DFT results

## hexagonal Ti4ZnInN2 in P-6m2, No. 187
r²SCAN results
electrons per atom (filled shells, Ti 3d): 2.8
band centre from the Fermi level (filled shells, Ti 3d): -2.43 eV
electrons per atom (filled shells, Zn 3d): 9.9
band centre from the Fermi level (filled shells, Zn 3d): -6.95 eV
electrons per atom (filled shells, In 5s): 1.1
band centre from the Fermi level (filled shells, In 5s): -5.99 eV

## triclinic RbRuBrCl6 in P1, No. 1
r2SCAN+rVV10 results
electrons per atom (filled shells, Cl 3p): 5.3
band centre from the valence band top (filled shells, Cl 3p): -2.85 eV

## hexagonal Rb3Os2Br9 in P63/mmc, No. 194
r2SCAN+rVV10 results
electrons per atom (filled shells, Rb 4p): 6.0
band centre from the valence band top (filled shells, Rb 4p): -10.68 eV
electrons per atom (filled shells, Os 5d): 6.6
band centre from the valence band top (filled shells, Os 5d): -2.51 eV
electrons per atom (filled shells, Br 4p): 5.4
band centre from the valence band top (filled shells, Br 4p): -3.18 eV

## Sc3CuIn2 in P4/mmm
r²SCAN results
electrons per atom (filled shells, In 5p): 2.5
band centre from the Fermi level (filled shells, In 5p): -2.58 eV

## rhombohedral Y6PtO12 in R-3, No. 148
r²SCAN results
electrons per atom (filled shells, Y 4d): 1.2
band centre from the Fermi level (filled shells, Y 4d): -2.47 eV
electrons per atom (filled shells, Pt 5d): 7.1
band centre from the Fermi level (filled shells, Pt 5d): -4.96 eV
electrons per atom (filled shells, O 2p): 4.9
band centre from the Fermi level (filled shells, O 2p): -2.03 eV

## tetragonal LaIr4In2Ge4 in I-42m, No. 121
r²SCAN results
electrons per atom (filled shells, In 5s): 1.2
band centre from the Fermi level (filled shells, In 5s): -6.00 eV
electrons per atom (filled shells, In 5p): 1.8
band centre from the Fermi level (filled shells, In 5p): -4.07 eV
electrons per atom (filled shells, Ge 4s): 1.4
band centre from the Fermi level (filled shells, Ge 4s): -9.35 eV

## tetragonal Rh3InGa2 in P4/mmm, No. 123
r²SCAN results
electrons per atom (filled shells, Ga 4s): 1.0
band centre from the Fermi level (filled shells, Ga 4s): -7.95 eV
electrons per atom (filled shells, Ga 4p): 2.0
band centre from the Fermi level (filled shells, Ga 4p): -4.55 eV

## triclinic C16H11ClN2OS2 in P-1, No. 2
r2SCAN+rVV10 results
electrons per atom (filled shells, N 2p): 3.3
band centre from the valence band top (filled shells, N 2p): -3.89 eV
electrons per atom (filled shells, S 3p): 3.8
band centre from the valence band top (filled shells, S 3p): -3.26 eV
electrons per atom (filled shells, Cl 3p): 5.1
band centre from the valence band top (filled shells, Cl 3p): -2.94 eV

## orthorhombic Ho5PdSb2 in Pnma, No. 62
r2SCAN+rVV10 results
electrons per atom (filled shells, Sb 5p): 3.8
band centre from the Fermi level (filled shells, Sb 5p): -3.25 eV

## rhombohedral LaY3Al4O12 in R32, No. 155
r²SCAN results
electrons per atom (filled shells, Al 3p): 0.6
band centre from the valence band top (filled shells, Al 3p): -3.92 eV
electrons per atom (filled shells, O 2p): 5.0
band centre from the valence band top (filled shells, O 2p): -2.24 eV

## tetragonal Gd3Rh2Ag in P4/mmm, No. 123
r²SCAN results
electrons per atom (filled shells, Gd 5d): 2.1
band centre from the Fermi level (filled shells, Gd 5d): -2.38 eV
electrons per atom (filled shells, Gd 4f): 7.1
band centre from the Fermi level (filled shells, Gd 4f): -5.35 eV
electrons per atom (filled shells, Rh 4d): 8.4
band centre from the Fermi level (filled shells, Rh 4d): -2.49 eV

## rhombohedral Zn2GaSbO6 in R3, No. 146
r²SCAN results
electrons per atom (filled shells, Sb 5s): 0.7
band centre from the valence band top (filled shells, Sb 5s): -8.19 eV
electrons per atom (filled shells, Sb 5p): 1.1
band centre from the valence band top (filled shells, Sb 5p): -4.87 eV
electrons per atom (filled shells, O 2p): 5.1
band centre from the valence band top (filled shells, O 2p): -2.65 eV

## Ti3Mn2Ga in P4/mmm
r²SCAN results
electrons per atom (filled shells, Ti 3d): 2.9
band centre from the Fermi level (filled shells, Ti 3d): -1.78 eV
electrons per atom (filled shells, Mn 3d): 6.0
band centre from the Fermi level (filled shells, Mn 3d): -1.37 eV
electrons per atom (filled shells, Ga 4s): 1.2
band centre from the Fermi level (filled shells, Ga 4s): -6.94 eV

## monoclinic Cm(NO3)(OH)2 in P21, No. 4
r2SCAN+rVV10 results
electrons per atom (filled shells, Cm 6d): 1.1
band centre from the valence band top (filled shells, Cm 6d): -3.68 eV
electrons per atom (filled shells, Cm 5f): 7.1
band centre from the valence band top (filled shells, Cm 5f): -0.62 eV
electrons per atom (filled shells, N 2p): 1.8
band centre from the valence band top (filled shells, N 2p): -8.53 eV

## orthorhombic MnAl2Te4 in Pnma, No. 62
r2SCAN+rVV10 results
electrons per atom (filled shells, Mn 3d): 5.4
band centre from the valence band top (filled shells, Mn 3d): -3.43 eV
electrons per atom (filled shells, Al 3p): 1.8
electrons per atom (filled shells, Te 5s): 1.7
band centre from the valence band top (filled shells, Te 5s): -11.47 eV
electrons per atom (filled shells, Te 5p): 4.5

## orthorhombic Sr2YCu2AlO7 in Ima2, No. 46
r2SCAN+U results
electrons per atom (filled shells, Y 4d): 1.2
band centre from the valence band top (filled shells, Y 4d): -3.37 eV
electrons per atom (filled shells, Cu 3d): 9.2
band centre from the valence band top (filled shells, Cu 3d): -3.75 eV
electrons per atom (filled shells, Al 3p): 0.7
band centre from the valence band top (filled shells, Al 3p): -3.31 eV

## monoclinic Na3Mg2TcO6 in C2/m, No. 12
r²SCAN results
electrons per atom (filled shells, Tc 4d): 4.6
band centre from the valence band top (filled shells, Tc 4d): -4.35 eV
electrons per atom (filled shells, O 2p): 5.2
band centre from the valence band top (filled shells, O 2p): -3.37 eV

## Cs2AlP3O10 in P21/c
r²SCAN results
electrons per atom (filled shells, O 2p): 5.1
band centre from the valence band top (filled shells, O 2p): -3.15 eV

## monoclinic YIrGa3 in P21/m, No. 11
r²SCAN results
electrons per atom (filled shells, Y 4d): 2.1
band centre from the Fermi level (filled shells, Y 4d): -2.43 eV
electrons per atom (filled shells, Ir 5d): 8.1
band centre from the Fermi level (filled shells, Ir 5d): -2.95 eV
electrons per atom (filled shells, Ga 4s): 1.1
band centre from the Fermi level (filled shells, Ga 4s): -6.72 eV

## triclinic C12H10Cl2N2Zn in P-1, No. 2
r2SCAN+rVV10 results
electrons per atom (filled shells, C 2p): 2.8
band centre from the valence band top (filled shells, C 2p): -4.78 eV
electrons per atom (filled shells, Cl 3p): 5.7
band centre from the valence band top (filled shells, Cl 3p): -1.37 eV

## monoclinic Ca3ZnIn3 in C2/m, No. 12
r²SCAN results
electrons per atom (filled shells, Zn 3d): 10
band centre from the Fermi level (filled shells, Zn 3d): -7.33 eV
electrons per atom (filled shells, In 5s): 1.5
band centre from the Fermi level (filled shells, In 5s): -5.38 eV
electrons per atom (filled shells, In 5p): 3.0
band centre from the Fermi level (filled shells, In 5p): -1.67 eV

## rhombohedral TlAg(CO3)2 in R-3, No. 148
r²SCAN results
electrons per atom (filled shells, Tl 6s): 0.8
band centre from the valence band top (filled shells, Tl 6s): -6.95 eV
electrons per atom (filled shells, Tl 6p): 0.8
band centre from the valence band top (filled shells, Tl 6p): -6.17 eV
electrons per atom (filled shells, Ag 4d): 9.9
band centre from the valence band top (filled shells, Ag 4d): -1.07 eV

## tetragonal LaMg12 in I4/mmm, No. 139
r²SCAN results
electrons per atom (filled shells, La 5d): 3.2
band centre from the Fermi level (filled shells, La 5d): -1.20 eV
electrons per atom (filled shells, La 4f): 0.1
band centre from the Fermi level (filled shells, La 4f): -0.89 eV

## monoclinic Mg14HfZr in Pm, No. 6
r²SCAN results
electrons per atom (filled shells, Hf 5d): 3.7
band centre from the Fermi level (filled shells, Hf 5d): -1.24 eV
electrons per atom (filled shells, Zr 4d): 3.8
band centre from the Fermi level (filled shells, Zr 4d): -1.18 eV

## CdIn2Te4 in I-42m
r2SCAN+rVV10 results
electrons per atom (filled shells, Cd 4d): 10
band centre from the valence band top (filled shells, Cd 4d): -8.37 eV
electrons per atom (filled shells, In 5s): 1.1
band centre from the valence band top (filled shells, In 5s): -5.94 eV
electrons per atom (filled shells, In 5p): 1.7
electrons per atom (filled shells, Te 5s): 1.8

## orthorhombic TaSn2 in Fddd, No. 70
r²SCAN results
electrons per atom (filled shells, Ta 5d): 4.2
band centre from the Fermi level (filled shells, Ta 5d): -2.25 eV
electrons per atom (filled shells, Sn 5s): 1.4
band centre from the Fermi level (filled shells, Sn 5s): -7.32 eV
electrons per atom (filled shells, Sn 5p): 2.6
band centre from the Fermi level (filled shells, Sn 5p): -3.10 eV

## rhombohedral Sc3Np(BO3)4 in R3, No. 146
r2SCAN+U results
electrons per atom (filled shells, B 2p): 1.0
band centre from the valence band top (filled shells, B 2p): -6.49 eV
electrons per atom (filled shells, O 2p): 4.9
band centre from the valence band top (filled shells, O 2p): -4.79 eV

## Ba6RhIn2 in P21/c
r²SCAN results
electrons per atom (filled shells, Ba 5p): 6.0
band centre from the Fermi level (filled shells, Ba 5p): -14.22 eV
electrons per atom (filled shells, Rh 4d): 9.1
band centre from the Fermi level (filled shells, Rh 4d): -1.97 eV
electrons per atom (filled shells, In 5s): 1.7
band centre from the Fermi level (filled shells, In 5s): -4.86 eV

## monoclinic Ba3Au4As4 in C2/m, No. 12
r2SCAN+rVV10 results
electrons per atom (filled shells, Ba 5p): 6.0
band centre from the Fermi level (filled shells, Ba 5p): -13.89 eV
electrons per atom (filled shells, Au 5d): 9.7
band centre from the Fermi level (filled shells, Au 5d): -4.94 eV
electrons per atom (filled shells, As 4s): 1.8
band centre from the Fermi level (filled shells, As 4s): -11.21 eV

## orthorhombic VFe2AlB4 in Pmmm, No. 47
r²SCAN results
electrons per atom (filled shells, B 2p): 2.6
band centre from the Fermi level (filled shells, B 2p): -6.11 eV

## orthorhombic Mg2WO5 in Cmcm, No. 63
r²SCAN results
electrons per atom (filled shells, W 5d): 3.0
band centre from the valence band top (filled shells, W 5d): -4.59 eV
electrons per atom (filled shells, O 2p): 5.1
band centre from the valence band top (filled shells, O 2p): -2.44 eV

## hexagonal Y6In2Al in P-62m, No. 189
r²SCAN results
electrons per atom (filled shells, Y 4d): 2.0
band centre from the Fermi level (filled shells, Y 4d): -1.27 eV
electrons per atom (filled shells, In 5s): 1.2
band centre from the Fermi level (filled shells, In 5s): -5.54 eV
electrons per atom (filled shells, In 5p): 2.6
band centre from the Fermi level (filled shells, In 5p): -1.48 eV